* monoclinic CuSO$_{4}$ (No. 11), nanosheet, 2 ML: r2SCAN+D4 (remark: not the ground state; doubtful) harmonic mean of the directional hole effective masses 3.370 m0
* orthorhombic Ti$_{3}$C$_{2}$N (010) (No. 71), 10.6 Å thin film: DFT (PBEsol) E$_{surf}$ 1.7 J/m2